1. near-interface Si dangling bond with three Si back-bonds at HfO₂/Si(001), 0.6 Å into the Si from interface 1, the upper (001) face of Si against HfO2, total charge 0, reaction: Si-F + H2O → Si-OH + HF: HSE06 (remark: one path at one site in one model; the bonds that change differ from those named; an end point may not be fully relaxed; the path dips below its end; not checked against measurements) ΔE of the final state (reference: passivated site alone at q = 0 and free H₂O) 0.51 eV